Calculated properties

gaseous CFI, name: fluoroiodomethylene by binary-encounter-Bethe (BEB) theory on G0W0 levels//ωB97X-D3(BJ) (remark: not checked against measurements) -> total electron-impact ionization cross section at 10 eV 0.00829 Å², total electron-impact ionization cross section at 12 eV 0.651 Å², total electron-impact ionization cross section at 15 eV 1.88 Å², total electron-impact ionization cross section at 20 eV 3.60 Å², total electron-impact ionization cross section at 30 eV 5.99 Å², total electron-impact ionization cross section at 50 eV 7.75 Å²
SiHCl3* → SiCl3* + H* on I-precovered, Si-terminated NbSi2(10-12) (5.2 I/nm²), surface cell area 1.53 nm² by harmonic transition-state theory on optB88-vdW//rev-vdW-DF2 (remark: the same calculation in rev-vdW-DF2 missed its lab check on clean surfaces' barriers; may be too fast, as any rise to the separated fragments isn't counted) -> log10 of the reaction probability per collision from the gas (300 °C, if the layer doesn't block it) -6.4
2H-MoS2 (space group P63/mmc), Al on Mo's site by HSE06 hybrid DFT (remark: a lower state may be missing; not checked against measurements) -> transition level below conduction band (-1/-2) 0.47 eV
amorphous InGaZnO4, In atom (bonded to 6 O; 3.87 Å from the defect) at an O vacancy holding one H (charge -1; as H on metal; the missing O was bonded to 2 In and 1 Zn; nearest metals In at 1.8 Å, In at 1.9 Å, Zn at 2.2 Å, Ga at 2.8 Å and Ga at 3.0 Å) by HSE06 on r2SCAN geometries (remark: such values missed their lab check, which had only other elements; a learned potential made the glass; the structure isn't a minimum in HSE06; it may ionize in a larger cell; metals trap two of the electrons, and in HSE06 such forms are almost never as stable as charge +1) -> quadrupole coupling C_Q of ¹¹⁵In 339 MHz
the reaction CH3F* → CH3* + F* on Si-terminated ZrSi2(021) (axes c < a < b) by optB88-vdW//rev-vdW-DF2 (remark: not checked against measurements) -> reaction energy (each species adsorbed separately) -2.62 eV
non-crystalline Ga2O3, Ga atom (with a share of the trapped electrons; neighbours O at 1.91, 1.95 and 2.01 Å; nearest metal Ga at 2.45 Å; 1.63 Å from the defect) at an O vacancy with one H 2.5 Å away (charge -1; as H on metal; the missing O was bonded to 3 Ga; the metals nearest to the vacant site are Ga at 1.1 Å, Ga at 1.6 Å, Ga at 2.5 Å, Ga at 3.1 Å and Ga at 3.4 Å) by r2SCAN meta-GGA (remark: such values missed their lab check; a learned potential made the glass; metals trap two of the electrons) -> quadrupole coupling C_Q of ⁷¹Ga -26.6 MHz, field-gradient asymmetry η 0.43
3C-SiC, Cu_C, charge state 0, 3 unpaired spins, defect concentration 1e20 cm⁻³ by PBEsol (partly with r2SCAN force constants) + T-matrix and Boltzmann transport (remark: the same calculation in r2SCAN missed its lab check; leaves out scattering by the defect's spin or reorientation; from a small supercell, whose images affect the defect strongly) -> mean phonon-defect scattering rate from the mass change alone (2 THz) 0.29 ns⁻¹, mean phonon-defect scattering rate from the mass change alone (3 THz) 1.9 ns⁻¹, mean phonon-defect scattering rate from the mass change alone (4 THz) 9.0 ns⁻¹, mean phonon-defect scattering rate from the mass change alone (6 THz) 140 ns⁻¹, mean phonon-defect scattering rate from the mass change alone (8 THz) 95 ns⁻¹, mean phonon-defect scattering rate from the mass change alone (12 THz) 57 ns⁻¹
monoclinic ZrO2 (space group P2_1/c, no. 14), N_O–Sc_Zr center, charge +1, spin 1/2, on the O site with 3 Zr at a mean 2.09 Å, about C1 symmetry, nucleus: Zr with 7 O at 2.08 to 2.28 Å, 3.14 Å from the atom with the most spin by HSE06 hybrid DFT -> quadrupole coupling eQVzz/h of ⁹¹Zr -44.6 MHz, field-gradient asymmetry η 0.25, net spin on the atom (in its Voronoi cell) 0.007 electrons, net s spin on the atom (in its PAW sphere) 0.002 electrons, net p spin on the atom (in its PAW sphere) 0.001 electrons, net d spin on the atom (in its PAW sphere) 0.004 electrons
non-crystalline Ga-Zn oxide of metal composition Ga:Zn = 1:1, Zn atom (bonded to 4 O; 2.52 Å from the defect) at interstitial H (charge -1; as a hydroxyl; nearest metals Zn at 2.4 Å, Zn at 2.5 Å, Ga at 2.6 Å, Ga at 2.7 Å and Zn at 2.7 Å) by HSE06 on r2SCAN geometries (remark: such values missed their lab check; a learned potential made the glass; metals trap two of the electrons; includes a lasting rearrangement of the glass) -> quadrupole coupling C_Q of ⁶⁷Zn -27.9 MHz
solution-phase reaction HF + SiF3(CF3) → CHF3 + SiF4 (solvent: water), 1 molar in pure water, molecules treated as undissociated, explicit solvent omitted by LC-ωPBE-D3(BJ)/SMD//B3LYP-D4 (remark: checked against only a few measurements; the continuum hydrates HF too weakly) -> Gibbs energy of reaction at 25 °C -177.4 kJ/mol
NH2/NH-terminated amorphous Si3N4 (4.3 NH2/nm², 4.3 NH/nm²), band of the symmetric N-H stretch of NH2 bonded to Si (the higher in wavenumber of 2 such; one mode per cell) at the reacting site after the step N-H* + SiMe3(NMe2) → N-SiMe3* + HNMe2, cell area 1.2 nm² by rev-vdW-DF2 (remark: such values missed their lab check in r2SCAN+rVV10; one small patch, and a learned potential made the glass; the product may have lower forms) -> harmonic wavenumber 3395 cm-1
TaN (space group P-6m2), Pt migration by the interstitial mechanism by optB86b-vdW on r2SCAN geometries (remark: not checked against measurements; a lower path may be missing) -> migration barrier (within the (001) plane) 2.84 eV, upper bound on the migration barrier (in all three dimensions) 4.27 eV, solution energy at the highest saddle (against bulk Pt) 14.66 eV, migration barrier as a true interstitial, never resting on a host atom's site 1.56 eV